{"formula": "4H-SiC", "sg": "#186", "case": "boron interstitial defect (B_{i}), 4H polytype, charge 0, spin 1/2, about Cs symmetry, nucleus: C with 4 Si at 1.86 to 1.89 Å, 2.81 Å from the atom with the most spin, mean of 2 alike", "xc": "r2SCAN on HSE06 geometries", "remark": "this charge is never the stable one; in a test radical the isotropic part was over 25% off the all-electron value", "¹³C Fermi contact term a [MHz]": 18.4, "¹³C anisotropic hyperfine parameter b (A∥ = a + 2b) [MHz]": 1.71}